Computed values

HSE06 predicts that Zn$_8$N$_4$HF$_3$ (C222) has a mean separation ⟨d⟩ between hydrogen and its 4 closest neighbors of 2.030 Å.